Computed values

crystal & symmetry & case & method & remark & result \\
\hline
Ba2As (100) surface & I4/mmm & 12.3 Å film & PBEsol & - & D(E) averaged from about 0.2 eV below to about 0.2 eV above E_F 0.788 states/eV per atom \\
AgLa3Mg2 & P4/mmm & - & SG4 & - & D(E) averaged from about 0.2 eV below to about 0.2 eV above E_F 1.028 states/eV per atom \\
RuTlCs2F6 (110) surface & Fm-3m & 6.5 Å film & PBEsol & - & magnetic moment 0.1 μB per atom \\
Ga3AlNP3 & R3m & neutral Ga vacancy (next to 1 Ga and 3 N), 32-atom cell, from the pure elements & optPBE-vdW & doubtful: it includes the strain energy of another functional's geometry & E_form 1.9 eV \\
ZnNiFe2N & P4/mmm & - & SevenNet-0 (machine-learned potential) & - & polycrystalline shear modulus in the Voigt-Reuss-Hill approximation 34.83 GPa; VRH-averaged elastic modulus E 97.85 GPa; elastic constant C11 296.0 GPa; elastic constant C12 124.2 GPa; elastic constant C13 143.2 GPa; elastic constant C33 176.9 GPa \\
Pt3Pd7 & C2/m & - & PET-OMat-S (machine-learned potential) & without LO-TO splitting & highest Γ-point phonon frequency 208 cm-1 \\
SnInAu2 (11-20) surface & R3m & 5.9 Å film & r2SCAN & doubtful & D(E) averaged from about 0.2 eV below to about 0.2 eV above E_F 0.376 states/eV per atom \\
SnAl2Te & I-42d & - & r2SCAN & - & elastic constant C44 33.12 GPa; Hill-averaged Poisson ratio 0.262; isotropic aggregate V_P 4.466 km s⁻¹; shear sound speed (polycrystalline) 2.535 km s⁻¹; Θ_D (elastic) 269.1 K \\
Ru3Rh2Co5 & P3m1 & - & MS-B86bl & doubtful: it includes the strain energy of another functional's geometry & E_f 0.1 eV/atom \\
InNi4Ca2Si3 & P-4m2 & neutral Si(Ni) center (site 3 of 3), 30-atom cell & HSE06 & - & D(E) averaged from about 0.4 eV below to about 0.4 eV above E_F 0.374 states/eV per atom \\
BaScTe3 & C2/m & - & PBEsol & without LO-TO splitting & highest Γ-point phonon frequency 233 cm-1 \\
SnSi6 & C2/m & neutral V(Sn) center, 42-atom cell, Sn-rich & PBEsol & doubtful & E_form 1.7 eV \\